Calculated properties

| compound | case | theory | remark | result |
|---|---|---|---|---|
| bare (0001)-oriented ruthenium surface | ordered monolayer of the amine C18H39N (R-NH2 → RNH2*, R = octadecyl), 5.29 molecules per square nanometre, with 1 in the computational cell | BEEF-vdW on rev-vdW-DF2 geometries | not checked against measurements | grafting energy per molecule from the vapour onto the ungrafted surface (favourable when negative) -1.97 eV; work function of the bare surface 5.23 eV |
| bare Cu(100) | N atom (bonded to 2 C and Si, and to Cu of the surface; one of 2 alike) of intact adsorbed SiMe2(NMe2)2, coverage 0.99 per nm² | r²SCAN ΔSCF on r²SCAN+rVV10 geometries | its lab check passed, but had no case like this; the hole is probably overscreened in this small cell | N 1s binding energy (referenced to the Fermi level, calibrated to one measured line) 399.67 eV |
| amorphous Ga-Zn-O with Ga:Zn = 2:1 | Zn atom (bonded to 5 O; to 6 O without the defect; 3.42 Å from the defect) at an O vacancy (charge 0; the missing O was bonded to 3 Ga; nearest metals Ga at 1.5 Å, Ga at 1.9 Å, Ga at 2.2 Å, Ga at 3.1 Å and Zn at 3.4 Å) | DFT (r2SCAN) | such values missed their lab check; a learned potential made the glass; includes a lasting rearrangement of the glass | ⁶⁷Zn quadrupolar coupling constant C_Q 17.3 MHz; EFG asymmetry parameter η 0.30 |
| vacuum-separated HfO2 (112) slab containing 8 cation planes and constructed from the tetragonal structure (space group P42/nmc) | Miller indices refer to a 3.6 × 3.6 × 5.2 Å cell, 1 O per 36 Å² cell on each surface replaced by 2 Cl each | one-shot HSE06 on r²SCAN+rVV10 orbitals and geometries | not checked against measurements; the bare film is only metastable; it may have no barrier to the lower form; only metastable | reaction energy relative to the bare film per O replaced by 2 Cl, consuming HCl and releasing H2O (negative if favorable) -2.830 eV; ΔIP vs. bare film (bulk VBM reference, mean of both surfaces) 3.30 eV |
| wurtzite aluminium nitride | point defect Li_Al, charge +1, spin 3/2, about C3v symmetry, nucleus: N with 3 Al at 1.89 to 1.92 Å and 1 Li at 2.09 Å, with the most spin, mean of 3 alike | DD-PBE0 on HSE06 geometries | - | isotropic ¹⁴N hfcc 6.01 MHz; dipolar hyperfine coupling T of ¹⁴N (A∥ = A_iso + 2T) 11.2 MHz; ¹⁴N NQCC 5.41 MHz; spin density integrated over the atom's Voronoi cell 0.718 electrons |
| HF2⁻ attack on cluster-modeled low-k organosilicate (Si(OH)3-CH3) in water with Si-C bond rupture | associative attack at 1 molar etchant, with 6 more water molecules included explicitly | ωB97M-V/SMD//B3LYP-D4 | this method missed its lab check | relative electronic energy of the pre-reactive complex (separated reactants set to zero) -44.8 kJ mol⁻¹; ΔE_elec of TS1 (Si-F formation) vs. separated reactants 11.4 kJ mol⁻¹; E_elec rel. to isolated reactants (INT, adduct) -12.1 kJ mol⁻¹; relative electronic energy of transition state 2 (Si-C scission and H transfer, separated reactants as zero) 91.2 kJ mol⁻¹; E_elec(PC) rel. to isolated reactants -141.1 kJ mol⁻¹ |
| 4H-carborundum | point defect Ta_Si, 4H polytype, charge 0, spin 1/2, on the quasi-cubic site of Si, about C1 symmetry, nucleus: Si with 4 C at 1.87 to 1.90 Å, 3.21 Å from the atom with the most spin | r²SCAN on HSE06 geometries | not fully relaxed | spin density integrated over the atom's Voronoi cell 0.024 electrons |
| gaseous InMe(nPr) | name: methyl(propyl)indium | G0W0@ωB97X-D3(BJ)//ωB97X-D3(BJ) | not checked against measurements | negative of the energy of occupied level 1 relative to vacuum, counted from the highest, degenerate levels grouped 6.8 eV; negative of the energy of occupied level 2 relative to vacuum, counted from the highest, degenerate levels grouped 8.5 eV; negative of the energy of occupied level 3 relative to vacuum, counted from the highest, degenerate levels grouped 9.1 eV; negative of the energy of occupied level 4 relative to vacuum, counted from the highest, degenerate levels grouped 11.8 eV; negative of the energy of occupied level 5 relative to vacuum, counted from the highest, degenerate levels grouped 12.0 eV; negative of the energy of occupied level 6 relative to vacuum, counted from the highest, degenerate levels grouped 12.1 eV |